Q: What does r²SCAN give for the (11-20) surface of Sc3C (space group R-3m) (6.5 Å film)?
A: The work function φ is 3.0 eV.

Task: estimate the r²SCAN result for rhombohedral Ta6Al7 (space group R-3m).
Answer: enthalpy of formation -0.3 eV atom⁻¹

Q: What does OFR2 give for a neutral palladium vacancy defect (next to 2 Al, 6 Pd and 4 Sc) in orthorhombic Sc2Pd5Al (space group Pbam) (32-atom supercell, referenced to the pure elements) (remark: doubtful: it includes the strain energy of another functional's geometry)?
A: The energy of formation is 1.7 eV.

Q: What does optPBE-vdW give for the (10-11) face of trigonal tin ditelluride (space group P-3m1) (9.3-Å-thick slab)?
A: The density of states within about 0.2 eV of the Fermi energy is 0.801 states/eV per atom.

Q: What does PBEsol give for Mn3FeCo4 (space group Pmm2)?
A: The ΔH_mix relative to Mn3Fe5 (Pmm2) and Mn3Co5 (Pmm2) is 6.254 meV per atom, the Poisson's ratio (Voigt–Reuss–Hill average) is 0.246, the longitudinal wave velocity of the polycrystalline aggregate is 7.023 km s⁻¹, the polycrystalline shear wave velocity is 4.078 km s⁻¹ and the Debye temperature from elastic wave velocities is 624.4 K.

Task: estimate the PBEsol result for the (11-20) face of hexagonal LaRhGe (space group P6_3/mmc) (4.2-Å-thick slab).
Answer: surface formation energy 1.3 J m-2

Q: What does HISS give for the (11-20) surface of Co5Pd3 (space group P3m1) (5.2 Å film) (remark: doubtful: the run may have ended in a false, metastable or unconverged electronic or spin state)?
A: The density of states within about 0.2 eV of the Fermi energy is 0.145 states/eV per atom, the spin polarization near the Fermi level is 48.95 % and the max. atomic spin moment m_s is 2.404 μ_B.

Q: What does r²SCAN give for a neutral palladium vacancy defect (site 1 of 2) in orthorhombic MgPtPd4 (space group Cmmm) (36-site supercell)?
A: The average outward displacement of the defect's nearest neighbors is -0.034 angstrom and the maximum atomic displacement in the host lattice is 0.089 angstrom.

Task: estimate the PBEsol+D3(BJ) result for LaAuAgGe2 (space group I-4m2) (remark: doubtful: it includes the strain energy of another functional's geometry).
Answer: enthalpy of formation -0.6 eV atom⁻¹

Q: What does SevenNet-0 (machine-learned potential) give for monoclinic NaAg11Sb4O16 (space group P2) (remark: doubtful: the cell and its end members may not have kept one structure)?
A: The ΔH_mix relative to Ag3SbO4 (P4122) and Na3SbO4 (P4122) is -3.127 meV per atom.

Q: What does r²SCAN give for a neutral silicon-on-tin antisite (site 5 of 6) in monoclinic Sn6GeSi5 (space group Pm) (24-atom supercell, referenced to the pure elements)?
A: The energy of formation is 0.0 eV.

Task: estimate the PBEsol+D3(BJ) result for monoclinic KAlS2 (space group C2/c).
Answer: enthalpy of formation -1.4 eV atom⁻¹